Computed values

MS-PBEl predicts that the Ga_i× defect in Ag3Ga2Al6 (#166) (44-atom host supercell) has an electronic DOS in a window of about ±0.4 eV centered on the Fermi energy of 0.343 states/eV per atom. PBEsol gives Ti substituting for Sb in rhombohedral Sb (R-3m) (1 in 32) a substitution energy of 0.71 eV. MS2 gives the F_O defect in Al2CO (aluminum monoxycarbide) (#122) (1-in-8 replacement) (remark: doubtful) a net spin magnetisation per cell of 0.185 μB and a largest single-site spin moment (m_max) of 0.004 μB. HSE12s gives Ba6Cu3Al2Ga19 (#1) (close dopant pair) (remark: doubtful) an electronic DOS in a window of about ±0.4 eV centered on the Fermi energy of 0.299 states/eV per atom. Stillinger-Weber (force field) gives Cd2Zn3TeSSe3 (Pm) an atomic volume of 25.2 A^3/atom. PBEsol gives Fr5HF4(100) (#87) (film thickness 9.7 Å) a surface energy per unit area of 0.17 J m-2. r2SCAN+rVV10 gives the (110) facet of K2NiF6 (potassium hexafluoronickelate) (#225) (film thickness 11.4 Å) a conduction band minimum below the vacuum level of 6.38 eV. r2SCAN-L predicts that the Sn_Al defect in YAlGeO5 (#55) (1-in-4 replacement) (remark: doubtful: it includes the strain energy of another functional's geometry) has a substitution energy of 6.93 eV. HSE03 predicts that ScRhNi4 (#216) (remark: doubtful: the cells may be in different spin or electronic states, so their differences needn't come from the stated change) has an electronic DOS in a window of about ±0.4 eV centered on the Fermi energy of 0.684 states/eV per atom, a spin polarization ratio near the Fermi energy of -61.53 % and a largest single-site spin moment (m_max) of 0.746 μB. MACE-MPA-0+D3(BJ) (machine-learned potential) predicts that the S_O defect (site 2 of 2) in beta-copper gallium oxide (1-in-16 replacement) has a substitution energy of 1.44 eV. LDA gives ScAgSe2 (#19) an atomic volume of 20.5 A^3/atom. PBEsol predicts that ordered Cd0.5Zn0.5S(010) (#26) (film thickness 13.8 Å) has a VBM depth below vacuum of 5.85 eV. PBEsol predicts that the (100) surface of Co4Ni8Cu (C2/m) (7.7 Å film) has an electronic DOS in a window of about ±0.2 eV centered on the Fermi energy of 1.318 states/eV per atom, a spin polarization ratio near the Fermi energy of -74.20 % and a largest single-site spin moment (m_max) of 1.966 μB. PBEsol gives ScAuGa (P63/mmc) a C33 of 111.9 GPa, a C44 of 48.49 GPa, a Poisson's ratio from the Hill-averaged bulk and shear moduli of 0.296, a polycrystalline longitudinal elastic wave velocity v_l of 4.298 km s⁻¹, an isotropic aggregate V_S of 2.313 km s⁻¹ and a θ_D^el of 294.9 K. rev-vdW-DF2 gives Ir substituting for Nb (7-fold site) in Nb5Te4 (I4/m) (1 in 15) an electronic DOS in a window of about ±0.4 eV centered on the Fermi energy of 0.658 states/eV per atom. PBEsol gives the (110) surface of Pb4SnSeTe4 (I4mm) (12.7 Å film) a surface energy per unit area of 0.16 J m-2. MS1 predicts that Zr4C2N (#65) (remark: doubtful: it includes the strain energy of another functional's geometry) has a mixing enthalpy with respect to Cmmm Zr4N3 and Cmmm Zr4C3 of -12.54 meV atom⁻¹. r2SCAN+D3(BJ)+SOC gives an isolated sheet of ordered PtSe1.5Te0.5 (#6) (2 layers thick) (remark: doubtful) a conduction band minimum below the vacuum level of 4.22 eV. rev-vdW-DF2 gives the Li_i× defect in HfSn2S6 (#164) (36-atom cell, chemical potentials of the pure elements) an energy of formation of -1.80 eV. vdW-DF-cx gives Sc2O(100) (#141) (film thickness 10.9 Å) an electronic DOS in a window of about ±0.2 eV centered on the Fermi energy of 0.771 states/eV per atom. SOGGA predicts that the Vac_Al× defect (7-fold site) in CaFe2Al3 (#63) (24-atom host supercell) has an electronic DOS in a window of about ±0.4 eV centered on the Fermi energy of 0.787 states/eV per atom, a spin polarization ratio near the Fermi energy of -30.12 %, a net spin magnetisation per cell of 12.63 μB and a largest single-site spin moment (m_max) of 1.955 μB. LDA predicts that the Au_Ni defect in Ta3Ni (#223) (1-in-8 replacement) has an electronic DOS in a window of about ±0.4 eV centered on the Fermi energy of 1.050 states/eV per atom. r2SCAN predicts that Pd5Ag (#12) has a θ_D^el of 253.1 K. HSE06 predicts that Pt5P2(001) (#15) (film thickness 11.0 Å) has a work function φ of 4.81 eV. r2SCAN+rVV10 predicts that FeCo3Pt2Ni6 (#71) has a calculated bandgap of 0.00 eV. PBEsol gives the (10-10) surface of NiAgCu4 (P-3m1) (9.0 Å film) an electronic DOS in a window of about ±0.2 eV centered on the Fermi energy of 0.543 states/eV per atom. optB86b-vdW gives the (110) surface of IrSbAs (P21/c) (8.5 Å film) (remark: doubtful: it includes the strain energy of another functional's geometry) a surface energy per unit area of 1.77 J m-2. ωB97X gives the P_Te defect in La2TeH4 (#166) (14.3% P doping) (remark: doubtful: the cells may be in different spin or electronic states, so their differences needn't come from the stated change) a calculated largest energy gap near the Fermi level of 5.121 eV and a calculated energy gap between occupied and unoccupied states of 5.121 eV. HLE17 predicts that GaAl5(10-10) (#164) (film thickness 9.9 Å) has an electronic DOS in a window of about ±0.2 eV centered on the Fermi energy of 0.431 states/eV per atom. PBEsol predicts that the Vac_Nb× defect in Nb4InTe4Se4 (#216) (52-atom host supercell) (remark: doubtful: the cells may differ in a second way, such as a distortion that only some of them made, so their differences needn't come from the stated change) has an electronic DOS in a window of about ±0.4 eV centered on the Fermi energy of 0.576 states/eV per atom. WC predicts that PtCd4 (#87) has a calculated bandgap of 0.00 eV. r2SCAN predicts that the C_N defect (next to 3 Nb and 3 Ta) in TaNbVN3 (#156) (16.7% C doping) has a 589 nm reflectivity of 46.33 % and a refractive index at a wavelength of 193 nm of 2.365.